Simulation summary

| formula | symmetry | system | functional | remark | result | experiment |
|---|---|---|---|---|---|---|
| monoclinic AlYLi2SeS3 | Pm | - | DFT (r2SCAN) | - | formation energy -1.67 eV per atom | - |
| wurtzite-derived ZnSiN2 | - | +3.6% shear strain between [001] and [100] | vdW-DF-cx | - | energy relative to the unstrained cell 3.764 meV/atom; shear stress 3.194 GPa | - |
| hexagonal PtTi3 | P6_3/mmc | - | optB88-vdW | - | density of states within about 0.2 eV of the Fermi level 1.337 states/eV per atom | - |
| trigonal YCdRbCl6 | P312 | - | DFT (PBEsol) | - | formation energy -1.91 eV per atom | - |
| tetragonal Ag2PdY3 | P4/mmm | - | DFT (PBEsol) | - | density of states within about 0.2 eV of the Fermi level 0.720 states/eV per atom; shear modulus (Hill average) 30.72 GPa; Young's modulus (Hill average) 82.03 GPa; elastic constant C11 116.3 GPa; elastic constant C12 69.17 GPa; elastic constant C13 64.95 GPa | - |
| monoclinic AlGa2InSb2As2 | Cm | -3% uniaxial strain along [001] | hybrid DFT (HSE06) | - | calculated smallest direct gap 0.829 eV; energy relative to the unstrained cell 7.288 meV/atom; uniaxial stress, positive in tension -2.822 GPa | - |
| monoclinic CdCu2GeSeSTe2 | Cm | - | DFT (PBEsol) | - | density of states within about 0.4 eV of the Fermi level 0.137 states/eV per atom; highest zone-centre vibration of the computed cell 308.6 cm⁻¹; energy of mixing from Cu2CdGeSe2Te2 and Cu2CdGeS2Te2 in the Fmm2 structure -2.006 meV/atom | - |
| Ba2SrLa3Ca6 | I4mm | - | HSE12s | - | density of states within about 0.4 eV of the Fermi level 1.265 states/eV per atom; energy of mixing from BaSr2Ca3 and BaLa2Ca3 in the P4/mmm structure 12.58 meV/atom | - |
| cubic TiZrBa2O6 | Fm-3m | +0.75% uniaxial strain along [111] | optB88-vdW | - | volume 14.1 Å³ per atom | - |
| tetragonal Y2GeMoO8 | I-4 | - | LC-ωPBE | doubtful: the cell is unstable against strain in DFT | elastic constant C11 265.0 GPa; elastic constant C12 145.5 GPa; elastic constant C13 91.76 GPa; elastic constant C33 241.2 GPa; elastic constant C44 35.29 GPa | - |
| orthorhombic CrZr5 | Cmmm | - | hybrid DFT (HSE06) | - | calculated band gap 0.00 eV | - |
| cubic Na3TeF | Pm-3m | - | DFT-LDA | - | lowest optical phonon at the zone centre (negative if imaginary) 115.7 cm⁻¹; mean electronic relative permittivity 4.271; long-wavelength refractive index (mean over directions) 2.067; birefringence (extraordinary less ordinary index) 0.000 | - |
| NbIr3 | Pm-3m | +2.25% biaxial strain in the (001) plane | hybrid DFT (HSE06) | - | calculated band gap 0.00 eV | - |
| tetragonal Bi2Ba3O5Se | P4/mmm | - | evGW@r2SCAN | - | calculated smallest direct gap 1.153 eV | - |
| trigonal MgKPCl6 | P312 | +2.4% biaxial strain in the (10-10) plane | DFT (PBEsol) | - | lowest optical phonon at the zone centre (negative if imaginary) 53.99 cm⁻¹; mean electronic relative permittivity 3.192; long-wavelength refractive index (mean over directions) 1.787 | - |
| rhombohedral Zn3Cd4S6Se | R3m | +1% biaxial strain in the (0001) plane | hybrid DFT (HSE06) | - | volume 23.8 Å³ per atom | - |
| Ag5Cu | P-3m1 | - | r2SCAN+SOC | - | volume 16.4 Å³ per atom | - |
| Pb4SSe2Te | P2/m | -1.6% biaxial strain in the (001) plane | DFT (r2SCAN) | - | lowest optical phonon at the zone centre (negative if imaginary) -54.74 cm⁻¹ | - |
| Sc2S3 | Pnma | - | DFT (r2SCAN) | - | formation energy -2.10 eV per atom | Sc2S3 (Fddd): formation enthalpy = -1171.5 kJ/mol (298 K) |
| orthorhombic Pd2WV | Cmmm | - | DFT (PBEsol) | - | formation energy -0.08 eV per atom | - |
| tetragonal AlInCdTe4 | I-4 | - | PET-MAD-S 1.6 (machine-learned potential) | - | bulk modulus 26 GPa | - |
| ZrGe2 | Fddd | - | DFT-LDA | - | density of states within about 0.2 eV of the Fermi level 0.313 states/eV per atom | - |
| Ta5Rh | C2/m | - | PET-OMat-S (machine-learned potential) | - | lowest optical phonon at the zone centre (negative if imaginary) 107.0 cm⁻¹ | - |
| orthorhombic ZnAgMg | Imma | - | mBEEF | - | volume 17.3 Å³ per atom | - |
| orthorhombic ZnNb5 | Cmmm | - | OFR2 | - | density of states within about 0.4 eV of the Fermi level 1.001 states/eV per atom | - |
| rhombohedral AlLuIn2Se6 | R3 | - | DD-PBE0 | - | calculated band gap 1.33 eV | - |
| cubic AlPd2Mg | Fm-3m | - | DFT (PBEsol) | - | electron-phonon coupling constant λ 0.319; electrons' mean free path at 300 K 18.19 nm | - |
| Li2SnMg2Te4 | C2/m | - | DFT (r2SCAN) | - | density 4.051 g/cm³; mean distance to the nearest neighbour 2.823 Å; lattice constant a 16.17 Å; lattice constant b 4.392 Å; lattice constant c 9.224 Å; β of the conventional cell 120.1 ° | - |
| monoclinic NbSO | Pm | - | HSE06+D3(BJ) | - | volume 15.8 Å³ per atom | - |
| Zr2Co2NiIr | C2/m | - | DFT (r2SCAN) | - | density 10.65 g/cm³; mean distance to the nearest neighbour 2.593 Å; lattice constant a 8.426 Å; lattice constant b 4.917 Å; lattice constant c 5.001 Å; β of the conventional cell 124.0 ° | - |
| NaAgNb6O16 | C2 | - | MACE-MPA-0+D3(BJ) (machine-learned potential) | - | bulk modulus 105 GPa | - |
| tetragonal Ti3Te2 | I4/mmm | - | rVV10 | - | volume 22.5 Å³ per atom | - |